Calculated properties

formula & case & functional & vertical rise Δz of Mo at 167.36 fs [angstrom] & vertical rise Δz of Mo at 209.36 fs [angstrom] & vertical rise Δz of Mo at 269.36 fs [angstrom] \\
\hline
pristine Mo(100) & recoil ejection of Mo from the surface, single trajectory, 6.766 eV recoil of the topmost Mo atom along the outward surface normal, 9 Mo–Mo bonds to the substrate, cell area 0.79 nm², T = 0 K & r2SCAN molecular dynamics & 3.56 & 4.00 & 4.53 \\